Computed values

an O vacancy near the interface of SiO2 on the polar faces of 4H-SiC, 0.7 Å into the amorphous SiO2 from interface 2, the C face, (000-1), of 4H-SiC against SiO2, at a site bonded to 1 C + 1 Si by DFT-HSE06 (remark: one site in one model; one charge is only metastable; this method missed its lab check) -> ε(0/-1) − E_VBM, a-SiO2 6.29 eV, trap level (0/-1) below EC of a-SiO2 1.18 eV